{"formula": "reconstructed bare m-HfO2 (001), with O swapped for 2 F at 11.4 nm⁻²", "case": "recoil ejection of HfF from the surface, outward-normal kick to the whole HfF group incl. shared ligands, 3 Hf-O, 3 Hf-F and 1 F-Hf bonds to the surface, Hf 1.41 Å below the highest atom, 1.06 nm² cell, 0 K, one trajectory, 22.13 eV recoil, departing fragment = kicked atoms plus ligands that stayed on them, minus any that broke away", "xc": "r2SCAN molecular dynamics", "remark": "may be off, as the trajectory didn't conserve energy well", "sphere-projected magnetic moment of the leaving fragment at 117.57 fs [Bohr magnetons]": 0.00, "sphere-projected magnetic moment of the leaving fragment at 142.71 fs [Bohr magnetons]": 0.00, "sphere-projected magnetic moment of the leaving fragment at 169.12 fs [Bohr magnetons]": 0.00, "sphere-projected magnetic moment of the leaving fragment at 202.34 fs [Bohr magnetons]": 0.00, "sphere-projected magnetic moment of the leaving fragment at 242 fs [Bohr magnetons]": 0.00, "sphere-projected magnetic moment of the leaving fragment at 278.97 fs [Bohr magnetons]": 0.00}